Calculated properties

MgBi2O6 (P42/mnm), Ir substituting for Bi, 1 in 8; PBEsol+SOC (remark: doubtful: the moment doesn't fit the electron count, so bands are partly filled on this k-mesh); total spin magnetic moment of the cell: 1.317 Bohr magnetons; maximum atom-resolved spin moment: 0.615 Bohr magnetons; highest atom-resolved orbital moment m_L in absolute value: 0.013 Bohr magnetons
orthorhombic ordered KTa0.5Nb0.5O3 (Imm2), neutral v_O (site 1 of 3), supercell of 30 atoms; r²SCAN+D3(BJ) (remark: doubtful: the moment doesn't fit the electron count, so bands are partly filled on this k-mesh); total spin magnetic moment of the cell: 0.868 Bohr magnetons; maximum atom-resolved spin moment: 0.067 Bohr magnetons